Relaxed structures from a DFT study of As on Ga's site in GaP (F-43m)

They can include metastable forms, forms that only their symmetry keeps from distorting, and reference structures, such as a clean host or a free molecule. Many lattices were held, and may come from another functional. Learned potentials proposed many of the starting structures, and made any amorphous part.

A supercell with the defect (1 As, 107 Ga and 108 P atoms, charge +2), relaxed in r2SCAN:
216
Lattice="0 0 16.3558 0 16.3559 0 -16.3559 0 0" pbc="T T T"
Ga -10.882 0 0
Ga -5.474 0 0
As -0.002 0.002 -0.002
Ga -8.178 2.729 0
Ga -5.45 5.45 0.004
Ga 0 5.474 0
Ga -13.626 8.178 0
Ga -8.178 8.178 0.001
Ga -2.729 8.178 0
Ga -10.906 10.907 0.005
Ga 0.001 10.882 0.001
Ga -8.177 13.627 0
Ga -2.751 2.751 0.053
Ga -13.605 13.605 0.057
P -14.997 1.355 1.359
P -9.536 1.364 1.365
P -4.111 1.366 1.365
P -12.279 4.076 1.367
P -6.818 4.091 1.362
P -1.366 4.111 1.365
P -14.991 6.819 1.364
P -9.545 6.811 1.362
P -4.091 6.818 1.362
P -12.264 9.538 1.363
P -6.81 9.545 1.362
P -1.364 9.536 1.365
P -14.989 12.244 1.367
P -9.537 12.264 1.363
P -4.076 12.279 1.368
P -12.243 14.989 1.367
P -6.819 14.992 1.364
P -1.355 14.997 1.359
Ga -8.177 -0.001 2.729
Ga -2.749 0.055 2.749
Ga -10.898 2.725 2.724
Ga -5.468 2.74 2.74
Ga -0.054 2.749 2.749
Ga -13.631 5.457 2.725
Ga -8.18 5.455 2.728
Ga -2.74 5.468 2.74
Ga -10.901 8.176 2.728
Ga -5.454 8.18 2.728
Ga 0 8.177 2.729
Ga -13.615 10.886 2.741
Ga -8.175 10.901 2.728
Ga -2.724 10.898 2.724
Ga -10.886 13.615 2.741
Ga -5.457 13.631 2.725
Ga -16.3 13.605 2.751
Ga -13.605 16.299 2.75
P -12.279 1.367 4.076
P -6.817 1.362 4.091
P -1.365 1.365 4.111
P -14.988 4.076 4.076
P -9.543 4.088 4.088
P -4.093 4.093 4.093
P -12.268 6.813 4.088
P -6.816 6.816 4.089
P -1.362 6.817 4.091
P -14.993 9.538 4.092
P -9.539 9.539 4.089
P -4.088 9.543 4.088
P -12.262 12.262 4.094
P -6.812 12.268 4.088
P -1.367 12.279 4.077
P -14.989 14.989 4.112
P -9.537 14.993 4.092
P -4.076 14.988 4.077
Ga -5.449 0.004 5.449
Ga -0.004 5.449 5.449
Ga -16.351 10.906 5.45
Ga -10.907 16.351 5.449
Ga 0 0 5.474
Ga -13.631 2.725 5.457
Ga -8.18 2.727 5.454
Ga -2.74 2.74 5.468
Ga -10.903 5.453 5.453
Ga -5.457 5.457 5.457
Ga -13.628 8.175 5.455
Ga -8.178 8.178 5.454
Ga -2.727 8.18 5.454
Ga -10.898 10.898 5.458
Ga -5.452 10.903 5.453
Ga -13.615 13.615 5.47
Ga -8.175 13.628 5.455
Ga -2.724 13.631 5.458
P -14.991 1.364 6.819
P -9.545 1.362 6.81
P -4.091 1.362 6.817
P -12.268 4.088 6.813
P -6.817 4.089 6.816
P -1.362 4.091 6.817
P -14.994 6.81 6.811
P -9.541 6.815 6.815
P -4.089 6.816 6.816
P -12.267 9.539 6.817
P -6.814 9.541 6.815
P -1.362 9.545 6.811
P -14.993 12.264 6.818
P -9.539 12.267 6.817
P -4.088 12.268 6.813
P -12.264 14.993 6.818
P -6.81 14.994 6.811
P -1.364 14.991 6.82
Ga -13.627 0 8.178
Ga -8.178 -0.001 8.178
Ga -2.729 0 8.178
Ga -10.901 2.727 8.176
Ga -5.455 2.728 8.179
Ga 0 2.729 8.178
Ga -13.628 5.454 8.176
Ga -8.178 5.454 8.178
Ga -2.728 5.455 8.179
Ga -10.902 8.178 8.178
Ga -5.454 8.178 8.178
Ga 0.001 8.178 8.178
Ga -13.628 10.901 8.181
Ga -8.177 10.902 8.178
Ga -2.727 10.901 8.176
Ga -10.901 13.628 8.181
Ga -5.454 13.628 8.176
Ga 0 13.627 8.178
P -12.265 1.362 9.539
P -6.811 1.363 9.544
P -1.365 1.365 9.536
P -14.993 4.091 9.538
P -9.54 4.089 9.54
P -4.089 4.089 9.542
P -12.267 6.816 9.54
P -6.815 6.815 9.541
P -1.363 6.812 9.544
P -14.994 9.545 9.545
P -9.541 9.542 9.541
P -4.089 9.54 9.54
P -12.268 12.268 9.544
P -6.816 12.267 9.54
P -1.362 12.265 9.539
P -14.991 14.992 9.537
P -9.545 14.994 9.545
P -4.09 14.994 9.539
Ga -10.907 0.004 10.906
Ga 0 0.001 10.882
Ga -13.616 2.74 10.888
Ga -8.176 2.728 10.901
Ga -2.725 2.726 10.897
Ga -16.351 5.45 10.906
Ga -10.899 5.457 10.899
Ga -5.453 5.453 10.903
Ga -13.628 8.18 10.901
Ga -8.178 8.179 10.902
Ga -2.727 8.177 10.901
Ga -10.903 10.903 10.903
Ga -5.457 10.899 10.899
Ga -0.004 10.907 10.907
Ga -13.631 13.631 10.899
Ga -8.18 13.628 10.902
Ga -2.739 13.616 10.888
Ga -5.45 16.351 10.906
P -14.991 1.366 12.245
P -1.365 14.991 12.246
P -9.539 1.362 12.265
P -4.078 1.369 12.278
P -12.263 4.093 12.263
P -6.814 4.089 12.267
P -1.369 4.079 12.278
P -14.993 6.818 12.265
P -9.54 6.817 12.267
P -4.089 6.814 12.267
P -12.268 9.543 12.268
P -6.816 9.541 12.267
P -1.362 9.539 12.265
P -14.989 12.28 12.28
P -9.543 12.268 12.268
P -4.092 12.264 12.264
P -12.279 14.989 12.28
P -6.817 14.994 12.265
Ga -8.178 0 13.627
Ga -13.607 0.055 13.607
Ga -10.888 2.74 13.616
Ga -5.459 2.725 13.631
Ga -16.303 2.751 13.605
Ga -13.616 5.468 13.616
Ga -8.177 5.455 13.628
Ga -2.725 5.459 13.63
Ga -10.902 8.18 13.628
Ga -5.455 8.177 13.628
Ga 0 8.178 13.626
Ga -13.631 10.899 13.631
Ga -8.18 10.902 13.629
Ga -2.739 10.888 13.617
Ga -10.898 13.632 13.631
Ga -5.467 13.616 13.616
Ga -0.054 13.607 13.607
Ga -2.751 16.303 13.605
P -12.245 1.365 14.99
P -6.82 1.365 14.991
P -1.361 1.361 14.995
P -14.991 4.111 14.99
P -9.539 4.091 14.993
P -4.078 4.078 14.987
P -12.265 6.817 14.994
P -6.812 6.812 14.993
P -1.365 6.82 14.991
P -14.991 9.536 14.992
P -9.545 9.546 14.994
P -4.091 9.539 14.994
P -1.365 12.245 14.991
P -12.279 12.28 14.988
P -6.817 12.265 14.994
P -14.997 14.997 15.001
P -9.536 14.991 14.992
P -4.11 14.991 14.99
Ga -13.607 2.749 16.301
Ga -2.749 13.607 16.302
Ga -10.906 5.449 16.352
Ga -5.449 10.907 16.352
